{"compound": "ZrO2", "space_group": "P42/nmc", "system": "interstitial Co", "method": "r2SCAN meta-GGA", "distance between Co and its nearest neighbor O in the +7 charge state [Å]": 1.75, "distance between Co and its nearest neighbor O in the +6 charge state [Å]": 1.78, "distance between Co and its nearest neighbor O in the +5 charge state [Å]": 1.85, "distance between Co and its nearest neighbor O in the +3 charge state [Å]": 1.89, "distance between Co and its nearest neighbor O in the 0 charge state [Å]": 2.00, "distance between Co and its nearest neighbor O in the -1 charge state [Å]": 1.96}